crystal  space group  theory  result
SrAl4O7  C2/c  r2SCAN, averaged at 300 K  mean hole mass 2.07 mₑ
CdLiNaO2  P3m1, no. 156  r2SCAN, averaged at 300 K  mean hole mass 3.08 mₑ
InGeSbO6  P312  a calculation of effective masses (r2SCAN on HSE06's structure, without spin-orbit coupling)  mean hole mass 4.15 mₑ; density-of-states mass of the electrons 0.24 mₑ; electron mass in the lightest direction 0.24 mₑ; electron mass in the heaviest direction 0.26 mₑ; electrons' distance to the next band at their edge 4.56 eV; density-of-states mass of the holes 14.51 mₑ
Cu3KS2  C2/m, no. 12  PBE, averaged at 300 K  mean hole mass 0.837 mₑ
ordered Mg0.25Cd0.75O  Pmn2_1, no. 31  a calculation of effective masses (r2SCAN on HSE06's structure, without spin-orbit coupling)  mean hole mass 2.55 mₑ; density-of-states mass of the electrons 0.20 mₑ; electron mass in the lightest direction 0.20 mₑ; electron mass in the heaviest direction 0.21 mₑ; electrons' distance to the next band at their edge 4.02 eV; density-of-states mass of the holes 3.02 mₑ
As3Cd2SbSi2  C2, no. 5  a calculation of effective masses (r2SCAN on HSE06's structure, without spin-orbit coupling)  mean hole mass 0.25 mₑ; density-of-states mass of the electrons 0.08 mₑ; electron mass in the lightest direction 0.08 mₑ; electron mass in the heaviest direction 0.10 mₑ; electrons' distance to the next band at their edge 0.72 eV; density-of-states mass of the holes 0.30 mₑ
MoTeSe  Pnnm  a calculation of effective masses (r2SCAN on HSE06+D3's structure, without spin-orbit coupling)  mean hole mass 1.21 mₑ; density-of-states mass of the electrons 0.71 mₑ; electron mass in the lightest direction 0.34 mₑ; electron mass in the heaviest direction 0.61 mₑ; electrons' distance to the next band at their edge 0.55 eV; density-of-states mass of the holes 1.25 mₑ
InMgPS  Pmn2_1, no. 31  a calculation of effective masses (r2SCAN on HSE06's structure, without spin-orbit coupling)  mean hole mass 0.34 mₑ; density-of-states mass of the electrons 0.18 mₑ; electron mass in the lightest direction 0.16 mₑ; electron mass in the heaviest direction 0.23 mₑ; electrons' distance to the next band at their edge 0.63 eV; density-of-states mass of the holes 0.82 mₑ
TlFeOF2  P4/mmm  r2SCAN, averaged at 300 K  mean hole mass 1.33 mₑ
CdI2S3Sb2  C2/m, no. 12  r2SCAN+D4, averaged at 300 K  mean hole mass 0.79 mₑ
MgSc2Te4  Fd-3m  r2SCAN+rVV10, averaged at 300 K  mean hole mass 0.57 mₑ
K2PtBr4  P4/mmm  r2SCAN+rVV10, averaged at 300 K  mean hole mass 3.99 mₑ
Ag3AuBr4  P-42m, no. 111  r2SCAN, averaged at 300 K  mean hole mass 1.21 mₑ
As2CaMn2  P6_3/mmc, no. 194  r2SCAN, averaged at 300 K  mean hole mass 0.51 mₑ
SSe2Zr  P2_1/m, no. 11  r2SCAN+rVV10, averaged at 300 K  mean hole mass 1.38 mₑ
LiSbS2  Cc  r2SCAN, averaged at 300 K  mean hole mass 0.27 mₑ
BiIMg2  R-3m, no. 166  r2SCAN, averaged at 300 K  mean hole mass 0.74 mₑ
BrGaSe  P3m1, no. 156  a calculation of effective masses (r2SCAN on HSE06+D3's structure, without spin-orbit coupling)  mean hole mass 2.16 mₑ; density-of-states mass of the electrons 0.20 mₑ; electron mass in the lightest direction 0.16 mₑ; electron mass in the heaviest direction 0.35 mₑ; electrons' distance to the next band at their edge 3.51 eV; density-of-states mass of the holes 3.77 mₑ
NaPZn  P4/nmm, no. 129  r2SCAN, averaged at 300 K  mean hole mass 0.45 mₑ
HgPSSe2  P-1, no. 2  r2SCAN, averaged at 300 K  mean hole mass 0.67 mₑ
WS4  C2  r2SCAN+D4, averaged at 300 K  mean hole mass 1.67 mₑ
O4SnSr2  Cmce, no. 64  r2SCAN, averaged at 300 K  mean hole mass 5.64 mₑ
I5In2La  Amm2, no. 38  r2SCAN+rVV10, averaged at 300 K  mean hole mass 0.51 mₑ
ClSe2Tl5  P4/ncc, no. 130  r2SCAN+rVV10, averaged at 300 K  mean hole mass 0.25 mₑ
NbS4Tl3  I-43m, no. 217  r2SCAN+rVV10, averaged at 300 K  mean hole mass 0.95 mₑ
BaCaTe2  R-3m  r2SCAN+rVV10, averaged at 300 K  mean hole mass 0.58 mₑ
In2S4Si  I222, no. 23  r2SCAN+rVV10, averaged at 300 K  mean hole mass 1.55 mₑ
rhombohedral GeSe  R3m, no. 160  r2SCAN+rVV10, averaged at 300 K  mean hole mass 0.22 mₑ
Tl2SrS2  R-3m  r2SCAN, averaged at 300 K  mean hole mass 0.40 mₑ
Sr2AlSbO6  I4/m  a calculation of effective masses (r2SCAN on HSE06's structure, without spin-orbit coupling)  mean hole mass 1.59 mₑ; density-of-states mass of the electrons 0.35 mₑ; electron mass in the lightest direction 0.34 mₑ; electron mass in the heaviest direction 0.35 mₑ; electrons' distance to the next band at their edge 2.83 eV; density-of-states mass of the holes 4.17 mₑ
P2Se6Zn2  C2/m, no. 12  r2SCAN, averaged at 300 K  mean hole mass 0.62 mₑ
PdZr2SeS3  Pm  r2SCAN, averaged at 300 K  mean hole mass 0.88 mₑ